formula & case & functional & remark & result \\
\hline
Cu substituting for Sc at the Al₃Sc(111)/Ti-terminated TiN(111) coincidence interface & substitutional on Sc (2.9 Å from the interface plane, one solute per 0.87 nm²), 1:4 commensurate cells, misorientation 0°, TiN strains -3.4% and -3.4% & r2SCAN & not checked against measurements; an idealized interface, with no sites tried inside the TiN & segregation energy from a substitutional site in bulk Al3Sc (negative if bound) -0.09 eV \\
Al on the Sc sublattice at the Σ5 (210)[001] symmetric tilt GB of Cu3Au-type Al₃Sc & antisite areal density 1/1.12 nm⁻² & PBEsol & not checked against measurements; the antisite atom relaxes over 1 Å off that site & segregation energy from a substitutional site in bulk Al3Sc (negative if bound) (most stable site) -0.37 eV \\
Mn-for-Al substitution at the coincidence-site-lattice interface of Al₃Sc(111) with O-terminated α-quartz SiO₂(0001) & most compressed Al site, solute density 1/0.87 nm⁻², coincidence cell 3:4, twist 30°, ε(SiO₂) = 1.7%, 1.7% & r2SCAN & not checked against measurements; an idealized interface, with no sites tried inside the SiO2; the partner has distorted; a lower structure may exist & segregation energy from a substitutional site in bulk Al3Sc (negative if bound) -0.02 eV \\
Si occupying Sc sites at the coincidence-lattice interface of Al₃Sc(111) against N-terminated TaN(0001) (WC structure) & most compressed Sc site, solute density 1/0.87 nm⁻², coincidence cell 1:4, twist 0°, ε(TaN) = -1.6%, -1.6% & r2SCAN & not checked against measurements; an idealized interface, with no sites tried inside the TaN & segregation energy from a substitutional site in bulk Al3Sc (negative if bound) 0.02 eV \\